{"formula": "HgY", "sg": "Pm-3m, #221", "case": "(001) in-plane biaxial strain of -2%", "xc": "vdW-DF-cx", "density of electronic states g(E) within roughly 0.2 eV on either side of the Fermi level [states/eV per atom]": 1.151, "⟨v_F⟩ [10⁵ m/s]": 3.145, "elastic strain energy [meV/atom]": 4.143, "average in-plane stress (tensile positive) [GPa]": -1.089}